Simulation summary

Tl$_{3}$TcF$_{7}$ [Cm] / r2SCAN+rVV10 / electron mass (at 2° from c): 26 m_e / electron mass (at 2° from the normal to the bc plane): 29 m_e / electron mass (along b): 33 m_e
FeCm$_{3}$O$_{6}$ [Cmc2$_{1}$] / r2SCAN+U / electron mass (along a): 17 m_e / electron mass (along c): 26 m_e
KNaIrF$_{6}$ [P312] / r²SCAN / electron mass (in the ab plane): 23 m_e / electron mass (along c): 22 m_e
BaSr2Ge3S9 [P-1] / r2SCAN+rVV10 / electron mass (at 10° from [110]): 0.92 m_e / electron mass (at 21° from [1−10]): 2.1 m_e / electron mass (at 11° from c): 3.6 m_e
SrSI [C2/m] / r2SCAN+rVV10 / electron mass (along b): 1.8 m_e / electron mass (at 5° from [10−1]): 2.0 m_e / electron mass (at 15° from [101]): 12 m_e
Cs$_{2}$UNp$_{2}$S$_{6}$ [C2/m] / r2SCAN+rVV10 / electron mass (along a): 0.82 m_e / electron mass (along b): 1.2 m_e / electron mass (normal to the ab plane): 29 m_e
Cu$_{2}$CdSnS$_{4}$ [Pmn2$_{1}$] / r²SCAN / electron mass (along c): 0.099 m_e / electron mass (along b): 0.11 m_e / electron mass (along a): 0.13 m_e
CsAg$_{2}$NbBr$_{8}$ [P$\bar{1}$] / r2SCAN+rVV10 / electron mass (at 12° from the normal to the bc plane): 0.63 m_e / electron mass (at 13° from c): 1.2 m_e / electron mass (at 13° from the normal to the ac plane): 7.0 m_e
SnSbF$_{5}$ [Cc] / r²SCAN / electron mass (along c): 0.80 m_e / electron mass (along b): 1.1 m_e
Li$_{2}$CrF$_{6}$ [P2$_{1}$/c] / r2SCAN+U / electron mass (at 5° from c): 15 m_e / electron mass (along b): 22 m_e
Na$_{2}$AgNiO$_{4}$ [P2/m] / r2SCAN+U / electron mass (along b): 0.82 m_e / electron mass (at 11° from the normal to the ab plane): 1.5 m_e / electron mass (at 11° from a): 3.4 m_e
Li2TiVO4 [P2/m] / r2SCAN+U / electron mass (along b): 0.79 m_e / electron mass (at 2° from the normal to the bc plane): 2.5 m_e / electron mass (at 2° from c): 6.3 m_e
Tl3Sr2NpS6 [C2/m] / r2SCAN+rVV10 / electron mass (along b): 5.5 m_e / electron mass (at 5° from c): 25 m_e / electron mass (at 5° from the normal to the bc plane): 30 m_e
Pb$_{5}$Bi$_{17}$O$_{23}$(PO$_{4}$)$_{5}$ [Cm] / r²SCAN / electron mass (at 13° from c): 0.41 m_e / electron mass (along b): 0.55 m_e / electron mass (at 13° from the normal to the bc plane): 0.76 m_e
ZnInCrS4 [Imma] / r²SCAN / electron mass (along b): 0.66 m_e / electron mass (along a): 0.76 m_e / electron mass (along c): 2.3 m_e
C$_{14}$H$_{18}$N$_{4}$O$_{4}$ [P2$_{1}$/c] / r2SCAN+rVV10 / electron mass (along b): 5.3 m_e / electron mass (at 2° from c): 9.6 m_e / electron mass (at 2° from the normal to the bc plane): 47 m_e
NaCaHCl$_{2}$ [P4/nmm] / r²SCAN / electron mass (in the ab plane): 0.63 m_e
LiHf$_{2}$N$_{3}$ [Cmcm] / r²SCAN / electron mass (along c): 0.20 m_e / electron mass (along b): 0.24 m_e / electron mass (along a): 1.6 m_e
NaAcSe$_{2}$ [R$\bar{3}$m] / r2SCAN+rVV10 / electron mass (in the ab plane): 0.51 m_e / electron mass (along c): 0.55 m_e
Ca$_{2}$NiCoN$_{2}$ [Pmmm] / r²SCAN / electron mass (along c): 0.18 m_e / electron mass (along b): 0.29 m_e / electron mass (along a): 7.0 m_e
RbCa(NH$_{2}$)$_{3}$ [C2/c] / r²SCAN / electron mass (at 10° from c): 0.42 m_e / electron mass (at 10° from the normal to the bc plane): 0.49 m_e / electron mass (along b): 0.55 m_e
YAgOTe [P4/nmm] / r²SCAN / electron mass (in the ab plane): 0.69 m_e / electron mass (along c): 0.48 m_e
Nb$_{2}$NiOsSn$_{2}$ [I$\bar{4}$2d] / r²SCAN / electron mass (in the ab plane): 0.65 m_e / electron mass (along c): 1.5 m_e
Pb2Sb2Te5 [P-3m1] / r2SCAN+rVV10 / electron mass (in the ab plane): 0.22 m_e / electron mass (along c): 0.69 m_e